Simulation summary

Calculations on CuGeNS in P63mc with HSE06 hybrid DFT yield a near-Fermi-level density of states (DOS, window half-width ≈ 0.2 eV) of 0.037 states/eV per atom. With r2SCAN+rVV10, we obtain for Ru8Ga in I4/mmm (in the Cu8Ga lattice) a near-Fermi-level density of states (DOS, window half-width ≈ 0.2 eV) of 0.663 states/eV per atom. Calculations on Ga5PBi2Sb2 in R3m with r2SCAN+D4 yield a near-Fermi-level density of states (DOS, window half-width ≈ 0.2 eV) of 0.055 states/eV per atom. With N12, we obtain for PtIn2 in I4/mcm (in the RhIn2 lattice) (remark: doubtful) a near-Fermi-level density of states (DOS, window half-width ≈ 0.2 eV) of 0.454 states/eV per atom. With r2SCAN meta-GGA, we obtain for ordered PtSi0.5Ge1.5 in P3m1 (in the Sn2SiGe3 lattice) (remark: doubtful: a control may not isolate what it is meant to, or may not be quite as described) a near-Fermi-level density of states (DOS, window half-width ≈ 0.2 eV) of 0.414 states/eV per atom. With HSE06 hybrid DFT, we obtain for Mo3Ir in Pm-3n (at 7.5 GPa) a near-Fermi-level density of states (DOS, window half-width ≈ 0.2 eV) of 0.797 states/eV per atom. With LDA (VWN), we obtain for Mn2NiSn in F-43m (remark: not the ground state) a near-Fermi-level density of states (DOS, window half-width ≈ 0.2 eV) of 1.856 states/eV per atom, a mean Fermi speed of 1.661 10⁵ m/s, a spin polarization around the Fermi energy of -67.65 % and a maximum local spin moment of 3.308 μB. Calculations on PdAg in Pmmn with DFT (PBEsol) yield a near-Fermi-level density of states (DOS, window half-width ≈ 0.2 eV) of 0.609 states/eV per atom, a G_VRH of 50.58 GPa, a Young's modulus E in the Hill approximation of 137.1 GPa, a Voigt-Reuss-Hill Poisson ratio ν_VRH of 0.355, a longitudinal wave velocity of the polycrystalline aggregate of 4.431 km s⁻¹ and a speed of sound (shear waves, polycrystal) of 2.101 km s⁻¹. With WC, we obtain for Sc2RuIn in P4/mmm (at 1.5 GPa) a near-Fermi-level density of states (DOS, window half-width ≈ 0.2 eV) of 0.357 states/eV per atom and a mean Fermi speed of 5.431 10⁵ m/s. With SCAN, we obtain for CsCl-type RuSi in Pm-3m (+1.12% shear strain between [110] and [001]) a near-Fermi-level density of states (DOS, window half-width ≈ 0.2 eV) of 0.095 states/eV per atom, an energy relative to the unstrained structure of 1.007 meV/atom and a σ_shear of 1.202 GPa. With AM05, we obtain for MgLa2 in Cmcm a near-Fermi-level density of states (DOS, window half-width ≈ 0.2 eV) of 1.173 states/eV per atom. With DFT (PBEsol), we obtain for CaLaSe2 in P4/mmm a near-Fermi-level density of states (DOS, window half-width ≈ 0.2 eV) of 0.327 states/eV per atom, a mean Fermi speed of 7.195 10⁵ m/s, a G_VRH of 36.62 GPa, a Young's modulus E in the Hill approximation of 92.57 GPa, a single-crystal elastic constant C11 of 113.1 GPa and a single-crystal elastic constant C12 of 67.49 GPa.